Calculated properties

Ca2CuZn2P3 (space group P63/mmc)
functional: r²SCAN
calculated density: 4.07 g/cm³
signed distance to the hull of all other phases (positive above): -1 meV atom⁻¹
crystal binding energy relative to isolated atoms: 3.55 eV atom⁻¹

TaNbRe2 (space group Fm-3m)
functional: r²SCAN
calculated density: 16.55 g/cm³
signed distance to the hull of all other phases (positive above): 1 meV atom⁻¹
crystal binding energy relative to isolated atoms: 7.80 eV atom⁻¹
density of states at the Fermi level: 0.23 per eV per atom